First-principles data

potassium aluminum silicide (KAlSi) (space group #187) was studied in PET-MAD-S 1.6 (machine-learned potential), where its elastic constant C44 equals 15.95 GPa, its Poisson's ratio (Hill average) equals 0.209, its longitudinal speed of sound in a polycrystal equals 6.318 km/s, its transverse speed of sound in a polycrystal equals 3.832 km/s and its elastic Debye temperature equals 415.5 K. Within DFT-PBEsol, ordered In0.625Ga0.375Sb (space group #160) is found to have a formation energy of -0.07 eV per atom. Within DFT-r2SCAN, yttrium selenide (Y2Se3) (space group #12) is found to have a static dielectric constant of 15.7. Within SOGGA11, vanadium zinc antimonide (V6ZnSb) (space group #200) is found to have a formation energy of -0.09 eV per atom. Within DFT-HSE06, intermetallic TaNb2Co6Cu3 (space group #71) is found to have a volume of 12.1 Å³ per atom. Within DFT-HSE06, intermetallic Ti2Nb2Ru (space group #139) is found to have a density of states within about 0.2 eV of the Fermi level of 0.834 states/eV per atom. Within DFT-r2SCAN, B2CSe (space group I-42d) is found to have a volume of 9.8 Å³ per atom. Within DFT-r2SCAN, N1 O1 P1 (space group #24) (ε_biax = -1% in the (010) plane) is found to have a lowest optical phonon at the zone centre (negative if imaginary) of 237.0 cm⁻¹, a mean lattice thermal conductivity at 300 K of 60.05 W/(m K) and a mean lattice thermal conductivity at 300 K with a single isotope of each element of 60.12 W/(m K). titanium selenide (Ti2Se) (space group #194) (keeping the Ti2S lattice) was studied in MACE-MPA-0 (machine-learned potential) (remark: without LO-TO splitting), where its highest zone-center phonon frequency equals 347 cm⁻¹. intermetallic Sc2Mg (space group #63) was studied in DFT-HSE06, where its computed band gap equals 0.00 eV. F1 H2 Li3 (space group #164) was studied in DFT-r2SCAN, where its density equals 1.441 g/cm³, its mean distance to the nearest neighbour equals 1.997 Å, its lattice constant a equals 2.827 Å, its lattice constant c equals 6.966 Å and its mean distance from the Li site to its 6 nearest neighbours equals 2.003 Å. beryllium mercury zinc sulfide (Be3Hg2ZnS6) (space group #156) (-3.6% biaxial strain in (0001), no Poisson relaxation) was studied in sX-LDA, where its computed band gap equals 0.62 eV.